DFT results

We ran r2SCAN on a neutral Ag vacancy in α-AgGaO2 (R-3m) (Ag-rich) and found that its ΔE_f is 1.45 eV.
When a neutral Pt vacancy in MoPt2-type VPt2 (Immm) (Pt-rich) is calculated with r2SCAN, the ΔE_f is 2.09 eV.
We ran r2SCAN on a neutral vacancy on the Al sublattice in Zr3Al3C5 (P6_3/mmc, hexagonal) (site 4f at 1/3 2/3 0.18, Al-rich) and found that its ΔE_f is 3.13 eV.
We ran r2SCAN on a neutral C vacancy in V3GeC (Cmcm) (C-rich) and found that its ΔE_f is 1.85 eV.